r2SCAN ΔSCF on r2SCAN+rVV10 geometries gives a Cl atom (in Cl3Si; bonded to Si) of the adsorbed product of the step SiCl3* → SiCl2* + Cl* (earlier: Si2Cl6 dissociates at its bond to SiCl3; SiCl3 = trichlorosilyl) on bare monoclinic HfO2(-111) (coverage 0.76 per nm²) (remark: not checked against measurements; the product may have lower forms) a Cl 2p3/2 core-level shift (CLS) from the line of Cl bound to Si in gas-phase Si<sub>2</sub>Cl<sub>6</sub> of -2.16 eV, an initial-state contribution to the Cl 2p3/2 core-level shift relative to Cl bonded to Si in gas-phase Si<sub>2</sub>Cl<sub>6</sub> of -0.99 eV and a final-state contribution to the Cl 2p3/2 core-level shift relative to Cl bonded to Si in gas-phase Si<sub>2</sub>Cl<sub>6</sub> of -1.17 eV. r2SCAN+rVV10 on r2SCAN geometries gives the recoil ejection of H2O from the surface of initially bare α-quartz SiO2(0001), closed by siloxane bridges, then modified (added HF: 7.0 per nm²) (kick along the outward normal to the group H2O as a whole, which has no covalent bonds to the surface and whose O lies 0.60 Å below the highest atom, 1.44 nm² cell at 0 K) (remark: not checked against measurements) a frozen-fragment dissociation energy for loss of neutral H<sub>2</sub>O of 0.88 eV.